DFT results

When a nitrogen-on-silicon antisite in BaSi6ON8 (space group Imm2, #44) (8e Wyckoff site, (x, y, z) = (0.2, 0.34, 0.97)) is calculated with r²SCAN with HSE06 band edges (remark: further charges may be stable), the (0/-) defect level above the top of the valence band is 1.67 eV, the (0/-) defect level below the bottom of the conduction band is 3.96 eV, the (-/2-) defect level above the top of the valence band is 2.96 eV, the (-/2-) defect level below the bottom of the conduction band is 2.66 eV, the (2-/3-) defect level above the top of the valence band is 4.04 eV and the (2-/3-) defect level below the bottom of the conduction band is 1.58 eV.

When a missing oxygen atom in double perovskite CaBa2TeO6 is calculated with r²SCAN with HSE06 band edges (remark: further charges may be stable), the (2+/+) defect level above the top of the valence band is 2.13 eV, the (2+/+) defect level below the bottom of the conduction band is 3.09 eV, the (+/0) defect level above the top of the valence band is 2.36 eV and the (+/0) defect level below the bottom of the conduction band is 2.86 eV.

We ran HSE06 hybrid DFT on an aluminum-for-silicon substitution neighboring a magnesium-for-silicon substitution in low quartz (silica) (remark: Al_Si–Mg_Si(-3) may not be converged) and found that its (2-/3-) defect level above the top of the valence band is 4.92 eV and its (2-/3-) defect level below the bottom of the conduction band is 2.86 eV.

When O on Te's site in rock-salt PbTe (space group Fm-3m) is calculated with r²SCAN+rVV10 with HSE06 band edges, the (0/2-) defect level above the top of the valence band is 1.10 eV and the (0/2-) defect level below the bottom of the conduction band is 0.05 eV.

When a tin-for-hafnium substitution neighboring interstitial oxygen in monoclinic hafnium oxide (space group P21/c, #14) is calculated with HSE06 hybrid DFT (remark: the host may rearrange around Sn_Hf–O_i(-4)), the (2-/4-) defect level above the top of the valence band is 4.63 eV and the (2-/4-) defect level below the bottom of the conduction band is 1.05 eV.

When a missing silicon atom in wurtzite-kesterite ZnAg2SiS4 is calculated with r²SCAN with HSE06 band edges (remark: further charges may be stable), the (2+/+) defect level above the top of the valence band is 0.78 eV, the (2+/+) defect level below the bottom of the conduction band is 2.17 eV, the (+/0) defect level above the top of the valence band is 0.94 eV, the (+/0) defect level below the bottom of the conduction band is 2.01 eV, the (0/-) defect level above the top of the valence band is 1.41 eV and the (0/-) defect level below the bottom of the conduction band is 1.55 eV.

We ran HSE06 hybrid DFT on interstitial oxygen in monoclinic barium disilicate (remark: further charges may be stable) and found that its (2+/+) defect level above the top of the valence band is 0.42 eV, its (2+/+) defect level below the bottom of the conduction band is 6.15 eV, its (+/0) defect level above the top of the valence band is 1.32 eV, its (+/0) defect level below the bottom of the conduction band is 5.26 eV, its (0/2-) defect level above the top of the valence band is 3.20 eV and its (0/2-) defect level below the bottom of the conduction band is 3.37 eV.

When a cobalt-for-aluminum substitution in 2H-aluminum nitride is calculated with r²SCAN with HSE06 band edges, the (2+/+) defect level above the top of the valence band is 0.54 eV, the (2+/+) defect level below the bottom of the conduction band is 5.05 eV, the (+/0) defect level above the top of the valence band is 1.21 eV, the (+/0) defect level below the bottom of the conduction band is 4.39 eV, the (0/-) defect level above the top of the valence band is 2.51 eV and the (0/-) defect level below the bottom of the conduction band is 3.09 eV.

When a silver-on-gallium antisite in GaAg2BO4 (space group I-4, #82) is calculated with HSE06 hybrid DFT (remark: further charges may be stable), the (0/-) defect level above the top of the valence band is 1.12 eV, the (0/-) defect level below the bottom of the conduction band is 0.95 eV, the (-/2-) defect level above the top of the valence band is 1.95 eV and the (-/2-) defect level below the bottom of the conduction band is 0.12 eV.

When a nitrogen-for-oxygen substitution in TiHfBa2O6 (space group P4mm, #99) (Wyck. 1b, frac. coords. 0.5 0.5 0.96) is calculated with HSE06 hybrid DFT (remark: further charges may be stable), the (3+/2+) defect level above the top of the valence band is 1.17 eV, the (3+/2+) defect level below the bottom of the conduction band is 2.88 eV, the (2+/-) defect level above the top of the valence band is 1.63 eV and the (2+/-) defect level below the bottom of the conduction band is 2.43 eV.

We ran r2SCAN meta-GGA on an arsenic-for-nitrogen substitution neighboring interstitial nitrogen in α-gallium nitride (remark: As_N–N_i(+3) has rearranged away from the named sites) and found that its (3+/+) defect level above the top of the valence band is 0.75 eV.

We ran r²SCAN with HSE06 band edges on N on Ge's site in Ge5Si11 (space group P1) (site 1a at 0.0 0.87 0.37) and found that its (+/0) defect level above the top of the valence band is 0.02 eV, its (+/0) defect level below the bottom of the conduction band is 1.06 eV, its (0/-) defect level above the top of the valence band is 0.68 eV and its (0/-) defect level below the bottom of the conduction band is 0.40 eV.